DFT results

compound & system & method & remark & Si-Co bond length (min) [Å] & longest Si-Co bond distance [Å] & Si–N bond length to the adsorbate [Å] \\
\hline
(111)-oriented CoSi2 with a bare surface ending in the atomic planes Si, Co, Si & surface Si atom (bonded to 3 Co, and to N of the adsorbate; 0.1 Å above the adsorbate-free surface's top heavy atom) beside reacted SiH2(NEt2)2 (split into C8H21N2Si (on Co and Si) and H (on Co)), coverage 0.91 per nm² & r²SCAN+rVV10 & other products may be lower & 2.26 & 2.31 & 2.06 \\